Calculated properties

[r²SCAN] Zr3InN in Cmcm, carbon in an interstitial position: C binding energy (one added atom) = -0.38 eV, relaxation volume Ω_rel of an interstitial carbon atom = 6.3 Å3, change in total magnetic moment of the cell on adding one C atom = 0.00 μB
[r²SCAN+U] Ba5Co4MnO14 in P21, interstitial C: C binding energy (one added atom) = 1.36 eV, relaxation volume Ω_rel of an interstitial carbon atom = 27.6 Å3, change in total magnetic moment of the cell on adding one C atom = -6 μB